DFT results

At the r²SCAN+rVV10 with HSE06 band edges level, P-6m2 GaSe(0001) on P21/c LaVO4(010), fit 2 shows a valence band discontinuity ΔEv (positive if higher in GaSe) of 2.61 eV and a conduction band discontinuity ΔEc (positive if higher in GaSe) of -0.731 eV.
At the r²SCAN+rVV10 level, F-43m AlAs(111)B on R-3m GaGeTe(0001), fit 2 shows an ideal work of separation (W_sep) of 0.435 J m⁻², a closest atomic contact across the interface of 2.72 Å and a dipole potential step across the interface of 0.800 eV.
According to r²SCAN+rVV10 with HSE06 band edges, monolayer GaTe on ZrC(100) (remark: this method failed a lab check: a barrier's change between two contacts, against spectra) has an electron barrier height of 0.518 eV and a hole barrier height of 1.60 eV.
At the r²SCAN+rVV10 level, the 2D heterostructure WSSe/HfSSe shows an adhesion energy of 15.9 meV Å⁻², a van der Waals gap of 3.52 Å and an interlayer dipole step of -0.0737 eV.